Simulation summary

According to the study of a defect (r2SCAN, against HSE06's band edges), H at an interstitial site in BaHfSi₃O₉ in P-6c2 has a formation energy of the defect with the Fermi level at mid-gap, under growth conditions that favour it of 1.23 eV. According to DFT-r2SCAN, the TlLu₇Ge₄O₂₀(101) surface in Pc has an E_surf of 1.23 J m⁻². At the G0W0 from r2SCAN level, BeMoO4 in I-4 shows a calculated direct–fundamental quasiparticle gap difference (G₀W₀, electron–hole interaction neglected) of 0.18 eV. According to the study of a defect (r2SCAN+rVV10, against HSE06's band edges, with one trapped carrier's self-interaction removed), P substituting for S in Li₂Mg₂Hg₃Al₂S₉ in Cm has a formation energy of the defect with the Fermi level at mid-gap, under growth conditions that favour it of 2.25 eV. At the DFT-r2SCAN level, Co2Ni2BeSi3 in Pn-3m shows a largest local moment of 0.79 Bohr magnetons, a μ_0M_s of 0.00 T, a magnitude of the spin polarisation P at the Fermi energy of 0.00 % and an energy by which FM order is favored over the best competing order of -24 meV per magnetic atom. At the DFT-r2SCAN level, Sc₂HfTiIr₄ in Pm shows a V/N of 16.4 A^3/atom. At the DFT-r2SCAN level, RbCuSi₂ in Fd-3m shows a V/N of 23.8 A^3/atom. According to DFT-r2SCAN, BaHfN₂ in P4/nmm has a V/N of 17.9 A^3/atom.